Calculated properties

1. thermal ALD of Mo on Mo(110) from MoH2(EtCp)2, then O3, then H2, doses: 10 Pa for 2 s then 100 Pa for 10 s then 100 Pa for 10 s, with 5 s purges: a mean-field microkinetic model on RPBE//rev-vdW-DF2 (worse than guessing on published processes) (remark: this model missed its lab check; the precursor already loosens a ligand as it lands; the model has no sink for the precursor's carbon, so any that stays limits growth; saturation is unsure, as dense layers rebuild the surface; self-limited growth; the precursor alone deposits more if its residues can form a compound; not yet steady) net Mo GPC at 300 °C 14 atoms/nm²
2. thermal ALD MoSi2 from Mo(C6H6)2 + Si2H6 (in that order) on Mo/Si-terminated tetragonal MoSi2(110), doses: 10 Pa for 2 s then 100 Pa for 10 s, with 5 s purges: a mean-field microkinetic model on optB88-vdW//rev-vdW-DF2 (worse than guessing on published processes) (remark: this model missed its lab check; the model has no sink for the precursor's carbon, so any that stays limits growth; no growth of MoSi2; that may be false, as this functional puts deposition too far uphill) net Mo GPC at 100 °C 0.00 atoms/nm², net Si GPC at 100 °C 0.00 atoms/nm²